DFT results

* antipolar orthorhombic (Pbca) HfO2, clamped to the polar phase's (001) plane at +1% biaxial strain, in its own lowest orientation: r2SCAN (remark: not checked against measurements) ΔE vs. polar Pca21 film -17.4 meV per formula unit
* surface decomposition of SiF3I* to SiF2I* + F* on the Si termination of tetragonal-phase WSi2(112): harmonic transition-state theory on RPBE//rev-vdW-DF2 (remark: the reactant is unbound in this method, so this means little) 200 °C forward rate constant, log10(k/s⁻¹) 0.1, 300 °C forward rate constant, log10(k/s⁻¹) 2.2, 400 °C forward rate constant, log10(k/s⁻¹) 3.7